HISS+SOC run on Ag2Se (Pnma), (010) face, film thickness 9.6 Å finished: E_vac − E_VBM = 6.17 eV
r2SCAN+rVV10 run on Sr2CdO3 (P-3m1), (10-10) face, film thickness 15.4 Å (remark: doubtful: the cells may differ in a second way, such as a distortion that only some of them made, so their differences needn't come from the stated change) finished: E_vac − E_VBM = 3.66 eV
DFT (r2SCAN) run on CoPTe (P2_13), (001) face, film thickness 8.6 Å finished: E_vac − E_VBM = 4.91 eV
WC run on BiAlO3 (Pcca), (001) face, film thickness 9.8 Å finished: E_vac − E_VBM = 5.19 eV